DFT results

crystal & space group & case & method & remark & result \\
\hline
the reaction CH4* → CH3* + H* on Al-terminated RuAl(100) precovered with 5.6 CH3 per nm² & - & 1.07 nm² cell & rev-vdW-DF2 & - & breaking C-H bond distance at the TS 1.54 angstrom; abs(ν$_{imag}$) at the TS, rigid slab 1394 cm^-1; net Bader charge on the adsorbate in the activated complex -0.54 e; zero-point energy correction to the forward activation energy -0.14 eV \\
one Na atom on free-standing pristine monolayer 1H-WS2 & - & - & RPBE on r²SCAN+rVV10 geometries & not checked against measurements & ΔE‡ for passage through the sheet, relative to the landing site 9.02 eV \\
TiIrSi & Pnma, #62 & r²SCAN geometry, b < a < c setting & HSE06 + Boltzmann transport with a constant mean free path & the same calculation in r2SCAN missed its lab check & apparent carrier conc. n$_{Hall}$ at 295 K (from magnitude of avg. R$_H$) 8.48 ×10²² cm⁻³; Hall mobility per nanometre of carrier mean free path (T = 295 K) 0.403 cm² V⁻¹ s⁻¹ \\
CHOH adsorbed on Ru(0001) precovered with 1.3 PhEt per nm² & - & 1.59 nm² cell, PhEt: ethylbenzene & RPBE//rev-vdW-DF2 & the same calculation in rev-vdW-DF2 missed its lab check on clean surfaces; an adsorbed state may be short-lived & E$_f$ [CH$_4$(g)/H$_2$O(g)/H$_2$(g) reference] 2.35 eV \\
initially bare Si(100), with buckled dimers (p(2×2)), then modified (added F: 6.8 per nm²) & - & recoil ejection of SiF from the surface, kick along the outward normal to the group SiF as a whole, which has 3 Si-Si bonds to the surface and whose Si lies 1.51 Å below the highest atom, 1.18 nm² cell at 0 K & r²SCAN+rVV10 on r²SCAN geometries & the same calculation in r2SCAN missed its lab check on differences between elements' cohesive energies & unrelaxed removal energy of neutral SiF (all atoms fixed) 6.45 eV \\
elementary step CH$_3$CCHC* + * → CH$_2$CCHC* + H* on Rh(111) & - & - & rev-vdW-DF2 & this method missed its lab check & activation energy (E$_a$) relative to the adsorbed reactant state 0.42 eV \\
thermal ALD of CuAl2 on Al-terminated θ-CuAl2(001) from [Cu(iPr-amd)]2, then Al(CH3)3 & - & doses: 10 Pa for 2 s then 100 Pa for 10 s, with 5 s purges, iPr-amd: N,N'-diisopropylacetamidinate & a mean-field microkinetic model on rev-vdW-DF2 (worse than guessing on published processes) & this model missed its lab check; the precursor already loosens a ligand as it lands; the model has no sink for the precursor's carbon, so any that stays limits growth; saturation is unsure, as dense layers rebuild the surface; no growth of CuAl2, with solid C favoured; that may be false, as this functional puts deposition too far uphill & net areal density of Al atoms added per cycle at 200 °C 0.00 atoms/nm²; net areal density of Cu atoms added per cycle at 200 °C 0.00 atoms/nm² \\
monoclinic (P21/c) HfO2 & - & clamped to the polar phase's (011) plane at -3% biaxial strain, in its own lowest orientation & r2SCAN meta-GGA & not checked against measurements & total energy difference with respect to the Pca2_1 ferroelectric film -115.7 meV per formula unit \\